{"formula": "a C dangling bond (backed by three Si) near the interface of SiO2 on the polar faces of 4H-SiC (model 3)", "case": "0.8 Å into the 4H-SiC from interface 2, the C face, (000-1), of 4H-SiC against SiO2, total charge +1, reaction: C-H → bare C + H in a nearby bond", "xc": "HSE06", "remark": "one path at one site in one model; the bonds that change differ from those named; this method missed its lab check", "energy of the transition state relative to the neutral passivated site alone and a hole at the valence edge of 4H-SiC [eV]": 3.15, "energy of the final state relative to the neutral passivated site alone and a hole at the valence edge of 4H-SiC [eV]": 2.31}